First-principles data

* Ta2TiVSi8 (Cm, no. 8): PBEsol density of states within about 0.4 eV of the Fermi level 0.473 states/eV per atom
* Ti2AlC MAX phase (P6_3/mmc, no. 194): PBE density of states within about 0.4 eV of the Fermi level 0.393 states/eV per atom
* NbSi2 (niobium disilicide) (P3_112, no. 151): r²SCAN density of states within about 0.4 eV of the Fermi level 0.300 states/eV per atom
* In3Sb (Pm-3m, no. 221): LDA density of states within about 0.4 eV of the Fermi level 0.480 states/eV per atom